Compound & System & Theory & Remark & Energy of the heaped or upright form less the flat-lying form [eV] \\
\hline
Ru_4 cluster on monolayer WSe2 & prior to any reaction with the substrate & r2SCAN+rVV10 & this method missed its lab check & -0.64 \\